Calculated properties

Calculations on interstitial vanadium in diamond cubic Si (Fd$\bar{3}$m, #227) (charge +1, spin 2, about D2d symmetry, nucleus: Si with 4 Si at 2.33 to 2.35 Å, 4.81 Å from the atom with the most spin, mean of 4 alike) with r2SCAN on HSE06 geometries (remark: the ground state is unsure; the isotropic part lacks core polarization) yield a ²⁹Si Fermi contact term of -5.27 MHz and an anisotropic part b of the silicon-29 hyperfine interaction (where A∥ = a + 2b) of -0.33 MHz.